Calculated properties

Formula	Case	Theory	Remark	Stable charge across the gap of amorphous InGaZnO4 [e]
near-interfacial H_i defect in an a-SiO2/a-InGaZnO4 stack	depth of 1.9 Å in amorphous InGaZnO4 from interface 2, 1 O neighbor(s) in charge state +1, 1 Zn neighbor(s) in charge state -1	DFT-HSE06	one site in one model; shallow levels aren't counted	1